DFT results

With r²SCAN, we obtain for O segregated at the Σ5 (210)[001] symmetric tilt grain boundary in fcc Al (solute at its minimum-energy site, area per solute 0.89 nm²) a nearest Al neighbor distance of the O solute of 1.88 angstrom and a Voronoi volume of the O solute of 11.0 Å3.